## HfTiSb (I4mm)
PBEsol+DMFT results
computed band gap Eg: 0.00 eV

## AlGa2InP4 (P-4m2), (001) biaxial strain, ε = -0.5%
DFT-HSE06 results
computed band gap Eg: 2.19 eV

## SrKAs (F-43m)
DFT (LDA) results
elastic stiffness constant C44: 12.01 GPa
ν_VRH: 0.290
longitudinal sound velocity vl (polycrystalline): 3.843 km/s
shear sound speed (polycrystalline): 2.090 km/s
elastic Debye temperature θD: 214.9 K

## chalcopyrite ZnGeP2, (001) biaxial strain, ε = -0.5%
DFT-HSE06 results
computed band gap Eg: 1.92 eV
experiment: unstrained ZnGeP2 (I-42d): band gap = 2.2 eV

## ZnGaInO4 (R3m), uniaxially strained by +1% along [0001]
DFT-HSE06 results
computed band gap Eg: 2.97 eV
experiment: unstrained ZnGaInO4 (phase not stated): band gap = 3.4 eV

## W3Ta2Hf (Cmm2), same cell size and shape as TiTa2W3
DFT-PBEsol results
near-Fermi-level density of states (DOS, window half-width ≈ 0.2 eV): 0.863 states/eV per atom
directionally averaged bare plasma frequency: 6.193 eV
orientationally averaged ρλ figure of merit: 7.833 10⁻¹⁶ Ω m²

## HfSn2Se6 (R-3), +1.2% uniaxial strain along [11-20]
rVV10 results
computed band gap Eg: 0.00 eV

## ZnSc2O4 (R3m)
r²SCAN+D3(BJ)-ATM results
formation enthalpy: -3.14 eV/atom

## Ti2Ru6B (Fm-3m)
SCAN+rVV10 results
formation enthalpy: -0.36 eV/atom

## ZrTaN (P4/nmm)
DFT-PBEsol results
300 K lattice-scattering resistivity in the basal plane: 17.10 micro-ohm cm
phonon resistivity ρph parallel to c at T = 300 K: 28.32 micro-ohm cm
electron-phonon coupling strength λ: 0.455
electron mean free path at 300 K: 6.444 nm

## In4PAsSb2 (Pmm2), (001) biaxial strain, ε = +1%
optPBE-vdW results
V/N: 32.8 Å³/atom

## ordered In0.5Ga0.5As (Cm), (001) biaxial strain, ε = +0.75%
DFT-r2SCAN results
maximum first-shell In–neighbour separation r_max: 2.651 Å
out-of-plane strain ε⊥ for the (001) orientation: -0.578 %

## Ag6Sc3Y (Amm2)
PET-MAD-S 1.6 (machine-learned potential) results
formation enthalpy: -0.27 eV/atom

## YSeO3F (P21/m), uniaxially strained by -1.5% along [100]
r²SCAN+D3(BJ)-ATM results
lowest zone-center optical phonon frequency (negative if imaginary): 49.15 1/cm
average high-frequency dielectric constant: 2.835
zero-frequency electronic refractive index (directional average): 1.684

## Ba2GeI6 (R-3m)
rVV10 results
V/N: 45.5 Å³/atom

## AlGaS2Se (Cm), (100) biaxial strain, ε = -0.5%
HSE12 results
computed direct gap Eg,dir: 3.486 eV
energy difference ΔE with respect to the unstrained lattice: 0.326 meV/atom
mean in-plane stress (negative in compression): -0.453 GPa